{"formula": "Ti3Si on amorphous HfO2", "xc": "r2SCAN with HSE06 band edges", "remark": "a learned potential made the glass; doubtful", "p-type SBH [eV]": 4.27}
{"formula": "monolayer Bi2Te3 on Cu(100)", "xc": "r2SCAN+rVV10 with HSE06 band edges", "remark": "this method failed a lab check: a barrier's change between two contacts, against spectra", "p-type SBH [eV]": 1.43}
{"formula": "GaN covered by ZrₓSi₁₋ₓO₂ (x = 0.6)", "xc": "r2SCAN with hybrid band edges", "remark": "a learned potential made the glass", "valence band offset (barrier for holes from GaN into Zr₀.₆Si₀.₄O₂) [eV]": 1.50}
{"formula": "amorphous Ti0.7Si0.3O2 on GaN", "xc": "r2SCAN with hybrid band edges", "remark": "a learned potential made the glass", "valence band offset (barrier for holes from GaN into Ti₀.₇Si₀.₃O₂) [eV]": 1.48}